- SiCl3N(C(CH3)(NCH(CH3)2))(CH(CH3)2)* → SiCl2N(C(CH3)(NCH(CH3)2))(CH(CH3)2)* + Cl* on Si-terminated CoSi2(111): optB88-vdW//rev-vdW-DF2 (remark: not checked against measurements; a lower, chelated state may have been missed) ΔE_r (each adsorbed species calculated separately) -1.37 eV
- amorphous TiO2 with 4.1×10¹⁴ OH/cm², reaction [C2H3O2]* + Hf(NMe2)4 → NMe2* + [C2H3O2]Hf(NMe2)3* (Hf(NMe2)4 = tetrakis(dimethylamido)hafnium) at a full inhibitor layer of acetic acid (bound by AcOH + OH* → C2H3O2* + H2O; 4.1 per nm²), 1.46 nm² supercell: HSE06-D3(BJ)//r²SCAN+rVV10 (remark: not checked against measurements; in the adsorbed product the ligand only bridges to the surface; one patch of a glass that a learned potential made) ΔE_r for forming the adsorbed products from the non-interacting reactants -0.72 eV
- surface reaction Ta(NH)Cl3(ads) → Ta(HCl)NCl2(ads) on N-terminated ε-TaN(10-11): r²SCAN+rVV10//rev-vdW-DF2 (remark: this method puts whole depositions too far uphill) ΔE_r (each adsorbed species calculated separately) 1.77 eV
- pristine W(110), reaction Ru(EtCp)2 → C14H17Ru* + H* (by C-H scission; Ru(EtCp)2 = bis(ethylcyclopentadienyl)ruthenium) at a full inhibitor layer of bis(dimethylamino)dimethylsilane (bound by SiMe2(NMe2)2 → SiC4H12N* + C2H6N*; 1.3 per nm²), 1.48 nm² supercell: r²SCAN+rVV10 (remark: not checked against measurements; the inhibitors move aside, over an unknown barrier) ΔE_r for forming the adsorbed products from the non-interacting reactants -0.47 eV
- surface reaction Ti(cyclo[CCHCHCHCHCH])(C6H6)(ads) → Ti(C6H6)(ads) + cyclo[CCHCHCHCHCH](ads) on TiN(100) with N/Ti termination: r²SCAN+rVV10//rev-vdW-DF2 (remark: this method puts whole depositions too far uphill) ΔE_r (each adsorbed species calculated separately) 1.30 eV
- the reaction CNH* → NH* + C* on Al/Sc-terminated Al3Sc(111): optB88-vdW//rev-vdW-DF2 (remark: not checked against measurements; an adsorbed atom has sunk below the surface) ΔE_r (each adsorbed species calculated separately) -1.85 eV
- step from cyclo[CCH2CH2CHCHCH2CH2CH]* and O* (initial state) to cyclo[CCCH2CH2CHCHCH2CH2]* and OH* (final state) on the Ru(0001) facet: optB88-vdW//rev-vdW-DF2 (remark: not checked against measurements) ΔE_r (each adsorbed species calculated separately) 0.14 eV
- CH2C(CH2)O* + O* → CH2C(CH)O* + OH* step on the (111) surface of Cu: optB88-vdW//rev-vdW-DF2 (remark: not checked against measurements) ΔE_r (each adsorbed species calculated separately) 0.55 eV
- SiI(CH3)3* dissociation to Si(CH3)3* + I* at the (110) surface of molybdenum: r²SCAN+rVV10//rev-vdW-DF2 (remark: not checked against measurements) ΔE_r (each adsorbed species calculated separately) -2.03 eV
- amorphous Al2O3 with 7.2×10¹⁴ OH/cm², reaction O-H* + Ru(EtCp)(NC4H4) → O-Ru(EtCp)* + pyrrole (Ru(EtCp)(NC4H4) = (ethylcyclopentadienyl)(pyrrolyl)ruthenium), 1.11 nm² supercell: ωB97M-V//r²SCAN+rVV10 (remark: not checked against measurements; one patch of a glass that a learned potential made; the slab has a lower form) ΔE_r for forming the adsorbed products from the non-interacting reactants -0.48 eV, reaction energy between isolated reactants and isolated products -0.25 eV, product desorption energy 0.23 eV
- surface reaction Al(N(CH3)2)3I(ads) → Al(N(CH3)2)3(ads) + I(ads) on θ-CuAl2(001) with Al termination: rev-vdW-DF2 (remark: this method puts whole depositions too far uphill) ΔE_r (each adsorbed species calculated separately) 0.12 eV
- dissociation of adsorbed cyclo[CH(SiCl)CHCHCHCH] into adsorbed Cp and SiCl on the Si-terminated (10-11) surface of hexagonal MoSi2: optB88-vdW//rev-vdW-DF2 (remark: not checked against measurements) ΔE_r (each adsorbed species calculated separately) 0.42 eV